Calculated properties

triclinic C9H7BrCuN3O2 (P-1) was studied in r2SCAN + SOC, where its r2SCAN gap with the coupling equals 1.16 eV. InSi23 (Pm-3n) was studied in DFT (r2SCAN), where its plasma frequency equals 1.68 eV, its rms Fermi velocity equals 3.56 ×10⁵ m/s and its resistivity times mean free path equals 63.4 ×10⁻¹⁶ Ω m². monoclinic CuHf2P (P2_1/m) was studied in DFT (r2SCAN), where its unscreened plasma energy of free electrons equals 4.03 eV, its least unscreened plasma energy over polarisations equals 2.53 eV, its lowest plasmon equals 18.69 eV, its sunlight absorbed by an opaque piece equals 51 %, its daylight through a 10 nm film equals 33 % and its width of hyperbolic range equals 0.00 eV. Within DFT (r2SCAN), γ-CuTi-type AgTi is found to have a nearest neighbours (Ti–Ag) of 2.78 Å. Within r2SCAN+rVV10, monoclinic Br4I2PaTl2 (C2/m) is found to have a formation energy of -1.25 eV per atom. Within DFT (r2SCAN), Y4Ni3RuSi4 (P-4m2) is found to have a log moment slope with log volume of 1.14 and a hydrostatic bulk modulus of 98.6 GPa. Within DFT (r2SCAN), tetragonal FeNb4P (P4/mcc) is found to have a mean spins with what they induce (Fe) of 1.26 μB. tetragonal GaNi6Se2 (I4mm) was studied in DFT (r2SCAN), where its states at the Fermi level per eV per atom of its element (Ni 3d) equals 0.61, its states at the Fermi level per eV per atom of its element (Ga 4s) equals 0.030, its states at the Fermi level per eV per atom of its element (Ga 4p) equals 0.098 and its states at the Fermi level per eV per atom of its element (Se 4p) equals 0.36. Within r2SCAN+U+rVV10, monoclinic C10H18MnN4O10 (C2/m) (remark: elastically unstable) is found to have an elastic constant (C46) of -0.5 GPa. Within r2SCAN+rVV10, Rb3PS4 (Pnma) is found to have an electron density of states mass of 1.2 m_e, an effective density of conduction states at 300 K of 3.2e+19 per cm³, a distance to the next conduction band of 0.00 eV, a hole mass of 4.2 m_e, a hole density of states mass of 3.6 m_e and an effective density of valence states at 300 K of 1.7e+20 per cm³. triclinic C14H22N8O12 (P-1) was studied in r2SCAN+rVV10, where its electron density of states mass equals 6.6 m_e, its effective density of conduction states at 300 K equals 4.2e+20 per cm³, its distance to the next conduction band equals 0.14 eV, its hole mass equals 45 m_e, its hole density of states mass equals 14 m_e and its effective density of valence states at 300 K equals 1.3e+21 per cm³. Within DFT (r2SCAN), tetragonal Cu2MgSc (P4/mmm) is found to have a colour CIELAB (L*) of 81, a colour CIELAB (a*) of -5, a colour CIELAB (b*) of 15 and a colour CIELAB (C*) of 15.